Simulation summary

Ta (Im-3m, no. 229), interstitial S (Sᵢ) by r2SCAN (remark: not checked against measurements) => relative formation energy of S (most stable site = 0) 0.00 eV
NiSi (Pnma, no. 62), S incorporated on the Ni sublattice (S_Ni) by RPBE (remark: not checked against measurements) => relative formation energy of S (most stable site = 0) under extreme Ni-rich conditions, at which a native defect forms at no energy cost 3.23 eV, relative formation energy of S (most stable site = 0) under extreme Si-rich conditions, at which a native defect forms at no energy cost 0.00 eV, E_f − E_f,min for S sites at mid-range chemical potentials 1.36 eV
CoSi (P213), off-center S on Co's site by r2SCAN (remark: not checked against measurements) => relative formation energy of S (most stable site = 0) under extreme Co-rich conditions, at which a native defect forms at no energy cost 4.51 eV, relative formation energy of S (most stable site = 0) under extreme Si-rich conditions, at which a native defect forms at no energy cost 1.15 eV, E_f − E_f,min for S sites at mid-range chemical potentials 2.83 eV